Computed values

AgNCO [P21/m], sheet, 3 layers by HISS => calculated direct gap E_g,dir 5.134 eV, directionally averaged hole effective mass (harmonic mean) 1.276 m0
Nb3Ni2 [I4/mmm] by LDA => density of states within about 0.4 eV of the Fermi energy 0.993 states/eV per atom
Pd3Pt3AlIn [C2/m] by SevenNet-0 (machine-learned potential) => average volume per atom 15.9 Å3/atom
Cu2Y3 [Cmmm], (100)-oriented surface, 6.6 Å thick film by PBEsol => density of states within about 0.2 eV of the Fermi energy 1.395 states/eV per atom
ordered CuI0.75Cl0.25 [P-43m] by GFN1-xTB (tight binding) => calculated bandgap energy 2.31 eV
Hf3N8WY3 [R-3m] by MACE-MPA-0 (machine-learned potential) => K_0 198 GPa
CrFrSe2 [R-3m], (11-20)-oriented surface, 7.7 Å thick film by LAK (remark: doubtful: it includes the strain energy of another functional's geometry) => E_surf 0.30 J/m^2
AlAs4In5P2 [P1] by PET-OMAD-S (machine-learned potential) => speed of sound (longitudinal, polycrystalline) 4.333 km/s, v_t (polycrystal) 2.328 km/s, Debye temperature Θ_D from the average sound velocity 260.3 K
Hf3ScTe8 [C2/m], 2D slab, 2 monolayers by r2SCAN-L => density of states within about 0.2 eV of the Fermi energy 0.271 states/eV per atom
Se3Y2 [C2/c], (010)-oriented surface, 12.0 Å thick film by mBEEF => calculated direct gap E_g,dir 2.556 eV
Hf4MgN5 [I4/m], (001)-oriented surface, 8.9 Å thick film by HSE12s (remark: doubtful: it includes the strain energy of another functional's geometry) => E_surf 1.59 J/m^2
Co2Ga3RhZr3 [P-62m], (10-10)-oriented surface, 6.0 Å thick film by HSEsol => calculated bandgap energy 0.00 eV
InSe3Y [R3m] by r2SCAN+D3(BJ) => average volume per atom 28.6 Å3/atom
Co8Cr [I4/mmm] by r²SCAN (remark: doubtful: the cells may be in different spin or electronic states, so their differences needn't come from the stated change) => magnetic moment 1.85 μB per atom
Al2GaInP4 [Pmm2], neutral indium-on-gallium antisite (InGa), 64-atom supercell by evGW@r2SCAN => calculated largest energy gap near the Fermi level 2.127 eV, calculated occupied-unoccupied gap 2.127 eV
NbSe2Cl2 [P-1], Mo substituting for Nb, 1 in 6 by PBEsol+DMFT => largest persistent d-electron local moment in the paramagnet 1.025 μ_B, largest equal-time local magnetic moment of any d shell 1.840 μ_B
Al2Fe3Ti [P4/mmm] by HSE06 => magnetic moment 0.39 μB per atom
ordered InTe0.25S0.75 [Pm], selenium substituting for tellurium (SeTe), sublattice concentration 1/4 by DD-RSH-CAM => calculated largest energy gap near the Fermi level 1.920 eV, calculated occupied-unoccupied gap 1.920 eV
Al2HfPd3 [P-3m1], (10-10)-oriented surface, 11.5 Å thick film by r²SCAN => E_surf 1.76 J/m^2
Al3Ga2P3Sb2 [Imm2], (100)-oriented surface, 8.1 Å thick film by r2SCAN+SOC (remark: doubtful: it includes the strain energy of another functional's geometry) => E_surf 0.71 J/m^2
La4NiPd [P4/mcc], neutral lanthanum interstitial (La_i), relative to the pure elements, supercell of 24 atoms by PET-OMat-S (machine-learned potential) => formation enthalpy 1.25 eV
hexagonal GaO3Y [P63cm], selenium substituting for oxygen (SeO) (site 3 of 4), sublattice concentration 1/18 by GW (G₀W₀@r2SCAN) => calculated largest energy gap near the Fermi level 4.253 eV, calculated occupied-unoccupied gap 4.253 eV
V2O3F3 [P1], Mo substituting for V (site 1 of 4), 1 in 12 by r²SCAN => lattice parameter a 5.134 Å, length of lattice vector b 5.279 Å, c-axis lattice parameter 8.918 Å, lattice volume change on a per-atom basis -0.389 %
NiSi3Y2 [P6/mmm], neutral nickel-on-silicon antisite (NiSi), 24-atom supercell by r²SCAN => avg. 1NN radial relaxation around the defect (+ outward, − inward) -0.052 Å, largest displacement of a host atom 0.079 Å
tetragonal Mo5Si3 [I4/mcm], vanadium substituting for molybdenum (6-fold site), x_V = 5% by PBEsol => density of states within about 0.4 eV of the Fermi energy 0.644 states/eV per atom
AuIn4Ni2 [R-3m], (10-11)-oriented surface, 10.7 Å thick film by HSE12s => calculated bandgap energy 0.00 eV
SrScPt2Ga2 [P-3m1] by PET-OMat-S (machine-learned potential) => isotropic shear modulus μ (Hill approximation) 24.90 GPa, Young's modulus (Voigt–Reuss–Hill average) 67.24 GPa, C11 143.0 GPa, C12 91.17 GPa, C13 46.02 GPa, C33 78.71 GPa
B2Ta [I41/amd], (100)-oriented surface, 4.8 Å thick film by r2SCAN+rVV10 => density of states within about 0.2 eV of the Fermi energy 0.365 states/eV per atom
Cu3Ti [P63/mmc], (0001)-oriented surface, 8.3 Å thick film by HISS => calculated bandgap energy 0.00 eV
Tl2SeI4 [I4/mmm], neutral O interstitial, 28-atom cell by r²SCAN => largest displacement of a host atom 0.452 Å
PtCu2, (001) film, about 11 Å thick, with Fe for the outermost Cu by r²SCAN => magnetic moment 0.64 μB per atom
MoO2 [R3m] by HSE06+D3(BJ) => calculated largest energy gap near the Fermi level 1.131 eV, calculated occupied-unoccupied gap 1.131 eV